Calculated properties

Crystal	Symmetry	Case	Method	Remark	Result
the Σ3 (55-1)/(117)[1-10] asymmetric tilt grain boundary in fcc Cu	-	pulled along its normal at 0 K with the lateral lattice held, 53-site bicrystal 2.5 Å across at its narrowest with boundaries 13 Å apart, 450 eV cutoff	r2SCAN	not checked against measurements; a rearranged structure's, as its atoms slid first; usually a few % past an instability	theoretical tensile strength (peak normal stress) 14.8 GPa
Ge	Fd-3m	ordered alloy with Zn on 1 of 16 Ge sites, F-43m Ge<sub>15</sub>Zn cell, zero net charge, [111] tensile loading, transverse and shear stresses relaxed	PBEsol	not checked against measurements; earlier instabilities weren't tested	ideal tensile strength (ITS, first local maximum in true stress) 13.0 GPa; engineering strain at the peak of the tensile stress–strain curve 18.8 %; change in ideal tensile strength relative to the pure host -4.3 %